S diffusion along the coincidence interface of Ir(111) with two sheets of graphene (matched at 13:16 surface cells, rotated by 13.9°, graphene strained by -0.5% and -0.5%) was studied in rev-vdW-DF2 (remark: the same calculation in r2SCAN missed its lab check; an idealized interface), where its energy penalty for substitutional occupancy by S relative to its most stable state there equals 1.11 eV and its excess energy of interstitial or interstitialcy S over the most favorable S state there equals 0.00 eV.